First-principles data

orthorhombic YSc2N3 (yttrium scandium nitride) (Cmcm), P_{N} defect (next to 2 Sc and 3 Y), 1 in every 18 substituted | GGA-PBEsol | substitution energy: 2.73 eV
tetragonal AgCu2GaS4 (silver copper gallium sulfide) (I-42m), P_{S} defect, 1 in every 16 substituted | r2SCAN+D3(BJ)-ATM (remark: doubtful: it includes the strain energy of another functional's geometry) | substitution energy: 1.32 eV
orthorhombic Ba4Ti3O10 (barium titanium oxide) (Fmm2), substitutional vanadium impurity at the Ti site (site 1 of 2), 1 in every 6 substituted | HSE06 hybrid DFT | substitution energy: 2.04 eV
A15 Nb3Pt (Pm-3n), Si_{Pt} defect, 1 in every 8 substituted | optB88-vdW (remark: doubtful: it includes the strain energy of another functional's geometry) | substitution energy: 0.00 eV
β-Sr2SiO4, Ag_{Sr} defect (8-fold site), 1 in every 8 substituted | HSE06 hybrid DFT (remark: doubtful: it includes the strain energy of another functional's geometry) | substitution energy: 7.69 eV
orthorhombic K2AgSb (potassium silver antimonide) (Cmcm), Cd_{Ag} defect, 1 in every 8 substituted | mBEEF (remark: doubtful: it includes the strain energy of another functional's geometry) | substitution energy: 0.83 eV
rhombohedral Ca3WO6 (calcium tungsten oxide) (R-3), substitutional vanadium impurity at the W site (site 1 of 2), 1 in every 4 substituted | HSE06 hybrid DFT (remark: doubtful: it includes the strain energy of another functional's geometry) | substitution energy: 2.87 eV
3R graphite (C), Se_{C} defect, 1 in every 50 substituted | HSE06 hybrid DFT (remark: doubtful: it includes the strain energy of another functional's geometry) | substitution energy: 5.36 eV
trigonal BaSi2 (P-3m1), Ta substituting for Ba, 1 in 9 | r2SCAN meta-GGA | substitution energy: 3.18 eV
tetragonal SrHfO3 (I4/mcm), Br substituting for O (6-fold site), 1 in 18 | HSE06 hybrid DFT (remark: doubtful: it includes the strain energy of another functional's geometry) | substitution energy: 7.48 eV
trigonal Ba2CaS3 (barium calcium sulfide) (P-3m1), Cs_{Ba} defect, 1 in every 8 substituted | GGA-PBEsol | substitution energy: 3.79 eV
hexagonal Y2O3 (P-3m1), Ba_{Y} defect, 1 in every 18 substituted | r2SCAN+D3(BJ) | substitution energy: 5.71 eV
PtCoO2 (R-3m), In substituting for Co, 1 in 7 | HSE06 hybrid DFT | substitution energy: 1.35 eV
tetragonal SrRuGe3 (strontium ruthenium germanide) (I4mm), Cu_{Ru} defect, 1 in every 5 substituted | HSE06 hybrid DFT (remark: doubtful: it includes the strain energy of another functional's geometry) | substitution energy: 0.30 eV
tetragonal Cu3AsS4 (I-42m), Li_{As} defect, 1 in every 4 substituted | HSE06 hybrid DFT (remark: doubtful: it includes the strain energy of another functional's geometry) | substitution energy: 1.60 eV
tetragonal intermetallic TaVMo6 (P4/mmm), Hf_{Ta} defect, 1 in every 4 substituted | r2SCAN-L (remark: doubtful: it includes the strain energy of another functional's geometry) | substitution energy: 0.36 eV
hexagonal SrRh6Ge3Si (P-6m2), Sb_{Si} defect, 1 in every 6 substituted | r2SCAN+D3(BJ)-ATM | substitution energy: 1.54 eV
ZnAl5S8 (F-43m), Cl substituting for S (next to 3 Al and 1 Zn), 1 in 32 | DFT-LDA (remark: doubtful: it includes the strain energy of another functional's geometry) | substitution energy: 0.65 eV
hexagonal InGaO3, Be_{Ga} defect, 1 in every 6 substituted | HSE06 hybrid DFT (remark: doubtful: it includes the strain energy of another functional's geometry) | substitution energy: 2.10 eV
C15 TaCo2 (Fd-3m), Al_{Co} defect, 1 in every 16 substituted | OFR2 (remark: doubtful: it includes the strain energy of another functional's geometry) | substitution energy: -0.79 eV
orthorhombic intermetallic TiIr2Al8 (Immm), Ru_{Ir} defect, 1 in every 6 substituted | GGA-PBEsol | substitution energy: 0.81 eV
hexagonal intermetallic CaYPd4In2 (P-6m2), Sc_{Ca} defect, 1 in every 4 substituted | SOGGA (remark: doubtful: it includes the strain energy of another functional's geometry) | substitution energy: -0.35 eV
trigonal intermetallic Ba3Sr2In4 (P-3m1), Hf_{Sr} defect, 1 in every 8 substituted | HSE06 hybrid DFT (remark: doubtful: it includes the strain energy of another functional's geometry) | substitution energy: 1.65 eV
B1 TaC, Bi_{Ta} defect, 1 in every 27 substituted | PET-MAD-S 1.6 (machine-learned potential) | substitution energy: 7.00 eV
MAX-phase Nb2GaC, Ge_{Ga} defect, 1 in every 8 substituted | r2SCAN+SOC | substitution energy: 0.13 eV
Ti2MoAl5 (P4/mmm), Hf substituting for Ti (site 2 of 2), 1 in 8 | DFT-LDA (remark: doubtful: it includes the strain energy of another functional's geometry) | substitution energy: 0.22 eV
cubic intermetallic Zr3Au2Al (Fd-3m), Zn_{Au} defect, 1 in every 8 substituted | r2SCAN+D3(BJ) | substitution energy: 0.42 eV
triclinic Ga6PAs2Sb3 (P1), Te_{Sb} defect (site 3 of 3), 1 in every 6 substituted | GGA-PBEsol (remark: doubtful) | substitution energy: -0.04 eV
Sr2CaIr (Pnma), Co substituting for Ir, 1 in 8 | MS-B86bl (remark: doubtful: it includes the strain energy of another functional's geometry) | substitution energy: 1.73 eV
rhombohedral BaCu4As2 (barium copper arsenide) (R-3m), Si_{As} defect, 1 in every 8 substituted | rev-vdW-DF2 (remark: doubtful: it includes the strain energy of another functional's geometry) | substitution energy: 0.42 eV
ZrI2 (zirconium iodide), S_{I} defect (site 1 of 2) in a sheet, 1 in every 24 substituted | r2SCAN+D3(BJ)-ATM | substitution energy: -0.81 eV
PbSn3Te4 (Cmmm), Cl substituting for Te (next to 2 Pb and 4 Sn), 1 in 16 | r2SCAN+SOC (remark: doubtful: it includes the strain energy of another functional's geometry) | substitution energy: -0.31 eV